P-3m1 MgBr2(0001) on Pm-3m SrTiO3(100) by r2SCAN+rVV10 with HSE06 band edges → VBO (MgBr₂ − SrTiO₃) -0.895 eV, CBO (MgBr₂ − SrTiO₃) 1.23 eV
BeTe(001) covered by Mo₃Si by r2SCAN with HSE06 band edges (remark: this method failed a lab check: a barrier's change between two contacts on one III–V crystal; this method failed a lab check: a barrier's change between two nitrides or other such compounds on Si or Ge) → n-type Schottky barrier height 1.94 eV, p-type Schottky barrier height 0.467 eV